Computed values

rhombohedral BiGa3B4O12 (space group R32) / r2SCAN / distance to the next valence band 0.51 eV
trigonal Ir2VTi3 (space group P-3m1) / r2SCAN / unscreened plasma energy of free electrons 3.41 eV / lowest plasmon 13.91 eV / sunlight absorbed by an opaque piece 41 % / daylight through a 10 nm film 13 % / width of hyperbolic range 0.00 eV / mean interband ε2 from 800 to 2500 nm 34
monoclinic PtMgLa2O6 (space group P21/c) / r2SCAN / electron density of states mass 3.7 m_e / effective density of conduction states at 300 K 1.8e+20 per cm³ / distance to the next conduction band 0.00 eV / hole mass 2.5 m_e / hole density of states mass 4.1 m_e / effective density of valence states at 300 K 2.1e+20 per cm³
LuCoGe2 (space group Cmcm) / r2SCAN / electrons per atom (filled shells, Ge 4s) 1.3 / band centre from the Fermi level (filled shells, Ge 4s) -9.34 eV / electrons per atom (filled shells, Ge 4p) 2.9 / band centre from the Fermi level (filled shells, Ge 4p) -3.79 eV
rhombohedral VScO3 (space group R-3) / r²SCAN+U / elastic constant (C15) 9.7 GPa
orthorhombic Ga9Pd4La11 (space group Cmmm) / r2SCAN / resistivity times mean free path along worst axis 80.4 ×10⁻¹⁶ Ω m²
AlCrO4 (space group Cmmm) / r²SCAN+U / electrons per atom (filled shells, Al 3p) 0.6 / band centre from the Fermi level (filled shells, Al 3p) -4.66 eV / electrons per atom (filled shells, Cr 3d) 3.9 / band centre from the Fermi level (filled shells, Cr 3d) -3.91 eV / electrons per atom (filled shells, O 2p) 4.9 / band centre from the Fermi level (filled shells, O 2p) -3.38 eV
monoclinic InRbCsCl3 (space group C2/m) / r²SCAN+rVV10 / energy above hull 105 meV/atom / cohesive energy 3.17 eV/atom / density 3.37 g/cm³
tetragonal PtMn3 (space group P-4m2) / r2SCAN / permittivity at 633 nm (ε1) 4.7 / permittivity at 633 nm (ε2) 18
C16H20Mo6N6O22Zn (space group P-1) / r²SCAN+rVV10 / hole density of states mass 12 m_e / effective density of valence states at 300 K 1.1e+21 per cm³ / distance to the next valence band 0.03 eV
orthorhombic Ga2NiFe6 (space group Immm) / r²SCAN + SOC / orbital moments (spins along a, Ni) 0.054 μB / orbital moments (spins along b, Ni) 0.054 μB
tetragonal MgNaAs (space group P4/nmm) / r2SCAN / mean Bader basin volume (Na) 10.9 Å³ / mean Bader basin volume (Mg) 6.7 Å³ / mean Bader basin volume (As) 51.1 Å³